DFT results

| formula | system | functional | remark | log10 of the net rate per site in s⁻¹, ignoring competing reactions (150 °C) | log10 of the net rate per site in s⁻¹, ignoring competing reactions (250 °C) | log10 of the net rate per site in s⁻¹, ignoring competing reactions (350 °C) | log10 of the net rate per site in s⁻¹, ignoring competing reactions (450 °C) |
|---|---|---|---|---|---|---|---|
| aminated monoclinic HfO$_{2}$(001) with 3.8 × 10¹⁴ cm⁻² bridging NH$_{2}$ and 3.8 × 10¹⁴ cm⁻² bridging OH | reaction O-H* + SiMe3(NMe2) → O-SiMe3* + HNMe2 (SiMe3(NMe2) = (dimethylamino)trimethylsilane), 1.06 nm² surface unit cell, gas-phase pressure of 10 Pa | transition-state theory on ωB97M-V//r2SCAN+rVV10 | r2SCAN+rVV10 missed its lab check on sticking probabilities; an approximate top, which may be no true saddle; the slab has a lower form; with estimated vibrations | -18.4 | -15.5 | -13.5 | -12.1 |